Computed values

When the dissociation of gaseous MnCl(CO)3 into MnCl(CO)2 and CO is calculated with ωB97M-V//ωB97X-D3(BJ) (remark: not checked against measurements), the dissociation energy at 0 K is 0.58 eV.